Computed values

Formula  Symmetry  Functional  Remark  Top optical phonon [cm⁻¹]
La2PtNi3  R-3m  DFT-HSE06  without LO-TO splitting  218